DFT results

Formula & System & Method & Remark & Nuclear quadrupole coupling constant C_Q of ¹⁷O [MHz] & Quadrupolar asymmetry \\
\hline
amorphous InGaZnO4 of low density (5.53 g/cm³) & O atom (bonded to 1 In and 2 Ga at 1.83 to 2.14 Å), defect-free, quenched sample 6 & DFT-r2SCAN & such values missed their lab check; a learned potential made the glass & 5.12 & 0.47 \\